Calculated properties

Compound	Space group	System	Method	Remark	Result
CH3CHC* on Pt(111)	-	-	rev-vdW-DF2	this method missed its lab check	E_f (vs. CH4(g), H2(g)) 1.97 eV
gas-phase reaction CH3C(O)OH + cyclo[OSiH2OSiH2OSiH2] → CH3C(O)OSiH2OSiH2OSiH2OH	-	second reactant: a molecular model of a siloxane ring of three Si; surface modeled: silica	r²SCAN-D4//ωB97X-D3(BJ)	not checked against measurements	298 K activation enthalpy for the singlet channel measured from the separated-reactant asymptote 42.5 kJ mol⁻¹
the reaction RuCl2(CO)3* + O* → RuCl2(CO)2* + CO2* on Ru(0001)	-	-	r²SCAN+rVV10//rev-vdW-DF2	this method puts whole depositions too far uphill	reaction energy with each species adsorbed separately 0.71 eV
gas-phase reaction Ti(OMe)3(OiPr) → Ti(OMe)2(OiPr) + OMe	-	-	a collision-limit estimate on CCSD(T)//PBE0-D3(BJ)	not checked against measurements	upper limit of log10 k∞ (k∞ in s⁻¹) at 200 °C -24.0; upper limit of log10 k∞ (k∞ in s⁻¹) at 300 °C -16.3; upper limit of log10 k∞ (k∞ in s⁻¹) at 400 °C -10.9
Si	Fd-3m	Al on Si's site at the coherent twin boundary on (111), charge -1	HSE06 on r²SCAN geometries (VASP)	not checked against measurements	E_seg at the site nearest the fault plane, negative for binding -0.028 eV
adatom-bearing Cu(111)	-	reaction Cu(tfac)* → Cu(tfac)(g) (tfac = trifluoroacetylacetonate) at the added Cu atom (originally bonded to 3 Cu), 1.37 nm² surface cell	rev-vdW-DF2//r²SCAN+rVV10	not checked against measurements	energy required for desorption of the etch product 2.19 eV
H interstitial near the nitrided SiO2/4H-SiC interface on the polar faces	-	1.0 Å into the amorphous SiO2 from interface 2, the C face, (000-1), of 4H-SiC against nitrided SiO2, bonded to 1 O at charge +1, bonded to 1 O at charge -1	TASK	one site in one model; the H stays a proton, with its electrons on the stack's own atoms; the same calculation in HSE06 missed its lab check	+1/0 trap level above the valence band edge of 4H-SiC 0.23 eV; 0/-1 trap level above the valence band edge of 4H-SiC 0.93 eV
GaN with 8.33% cation-site Sc doping in the layered-hexagonal (h-BN-type) phase, layers held planar	-	pinned to the wurtzite polymorph's (0001) surface mesh, biaxial in-plane strain of +2%, cation disorder from a single Ga44Sc4N48 SQS	r²SCAN+rVV10	not checked against measurements	energy relative to the wurtzite film 414.0 meV per formula unit
gas-phase reaction CHCCHCCCHCHO → CHCCHCCCHCO + H	-	-	r²SCAN+rVV10//PBE0-D3(BJ)	not checked against measurements	ΔH_rxn at 298 K 292.7 kJ mol⁻¹
Al + Fe system (two neutral atoms in free space)	-	lowest electronic state found, relative to the separated-atom limit	scalar-relativistic MP2	not checked against measurements; less sure, as one determinant describes the pair poorly	interatomic potential at 1.1 Å 34.45 eV; interatomic potential at 1.2 Å 21.46 eV; interatomic potential at 1.3 Å 13.52 eV; interatomic potential at 1.8 Å 1.448 eV
gas-phase dissociative ionization e⁻ + Ru(NMe2)3 → Ru(NMe2)2⁺ + NMe2 + 2 e⁻	-	-	ωB97M-V//ωB97X-D3(BJ)	not checked against measurements	thermochemical threshold Eth(0 K) 9.36 eV
freestanding HfO2 membrane with (211) faces and 5 cation layers, derived from the antipolar orthorhombic Pbca polymorph	-	orientation given for a 10.0 × 5.2 × 5.0 Å bulk cell, each surface carrying 8 adsorbed H2O per 89 Å²	r²SCAN+rVV10	not checked against measurements	eff. coordination no., cation layer 1 from the surface, avg. of both faces 6.8; eff. coordination no., cation layer 2 from the surface, avg. of both faces 6.8; eff. coordination no., cation layer 3 from the surface, avg. of both faces 6.9
bare W(110)	-	N atom (bonded to H, N and C, and to W of the surface) of intact adsorbed 1,2,4-triazole, coverage 0.88 per nm²	r²SCAN on r²SCAN+rVV10 geometries	-	ground-state Bader charge of N -0.85 e; Bader charge on N in the core-hole state, including the charge of the hole -0.95 e; Bader electrons gained by the adsorbate upon core-hole creation (overestimates the charge transfer) 0.70
β-silicon carbide	-	point defect Ir_C, atoms exchanged with reservoirs of the pure elements	rev-vdW-DF2 with HSE06 band edges	not converged with the cell's size; not checked against measurements	midgap formation energy 3.41 eV; equilibrium charge state for a mid-gap Fermi level 1 e
c-boron nitride	-	point defect V_B, charge -2, spin 1/2, about C3v symmetry, nucleus: B with 4 N at 1.56 Å, 3.83 Å from the atom with the most spin, mean of 3 alike	HSE06	in a test radical the isotropic part was over 25% off the all-electron value	¹¹B isotropic HFCC 1.79 MHz; ¹¹B anisotropic hyperfine constant b (A∥ = a + 2b) 0.84 MHz
delta-MoN	P63mc	-	r²SCAN+rVV10//rev-vdW-DF2	not checked against measurements	enthalpy of formation at 298 K from solid Mo and N2 gas at 1 bar (harmonic approximation) -0.588 eV/atom
amorphous InGaZnO4 (cooled at 3 K/ps)	-	In atom (bonded to 4 O; to 5 O without the defect; 2.21 Å from the defect) at an O vacancy (charge +2; the missing O was bonded to 1 In, 1 Ga and 2 Zn; nearest metals Zn at 2.1 Å, In at 2.2 Å, Zn at 2.3 Å, Ga at 2.6 Å and Ga at 3.6 Å)	LAK on r²SCAN geometries	such values missed their lab check, which had only other elements; a learned potential made the glass; includes a lasting rearrangement of the glass; the sign means little, as η is near 1	C_Q (e²qQ/h) of ¹¹⁵In 198 MHz
β-Si3N4(0001) with 6.0 OH and 6.0 NH per nm², carrying the product of O-H* + MoOF4 → O-MoOF3* + HF	-	H2 adsorbed, 1.50 nm² cell	r²SCAN+rVV10	the precursor's own reaction is doubtful; the slab has a lower form	adsorption-induced dipole moment per cell, positive if its positive end points away from the surface 0.01 e Å; zero-point energy correction to the adsorption energy 0.07 eV; ΔS_ads^harm at 250 °C, 1 bar -83 J/(mol K)
gas-phase dissociative ionization e⁻ + InCl(OEt) → InCl + OEt⁺ (rearranged) + 2 e⁻	-	-	CCSD(T)//ωB97X-D3(BJ)	not checked against measurements	thermochemical threshold Eth(0 K) 7.37 eV
α-cristobalite SiO2(101) with 4.9 single silanols per nm²	-	reaction O-InMe2* + H2O → O-InMe(OH)* + CH4 (co-reactant's ligand exchange; following O-H* + InMe3 → O-InMe2* + CH4; the grafted In is bonded to one O and one OH of the surface), 1.63 nm² cell	r²SCAN+rVV10	this method missed its lab check on barriers	ΔE‡ (from the adsorbed state) 1.11 eV; transition-state energy relative to the separated reactants 0.29 eV; reverse reaction barrier relative to the adsorbed product state 1.45 eV
iridium (Ir)	Fm-3m, No. 225	point defect H_i, lowest-energy site, H referenced to gas-phase H2	RPBE on rescaled r²SCAN geometries	-	solution energy without ZPE correction 1.12 eV; solution energy with zero-point vibrational energy (ZPVE) evaluated at the r2SCAN level 1.07 eV
amorphous In-Zn-O with In:Zn = 5:1	-	O atom (neighbours In at 2.08 Å (which has 5 O), In at 2.11 Å (5 O), In at 2.27 Å (6 O), In at 2.27 Å (5 O)), defect-free quenched configuration #2	r²SCAN	not checked against measurements; a learned potential made the glass	O 1s binding energy shift in the initial-state approximation, relative to the O mean in the pristine film 0.44 eV
ionizing collision of an electron with a free SeHCl molecule producing SeH + Cl⁺ + 2e	-	-	CCSD(T)//ωB97X-D3(BJ)	not checked against measurements	thermochemical threshold Eth(0 K) 15.35 eV
B2 TiOs	Pm-3m, No. 221	r2SCAN-relaxed structure	r²SCAN + SOC	-	⟨vF⟩ 7.33 ×10⁵ m/s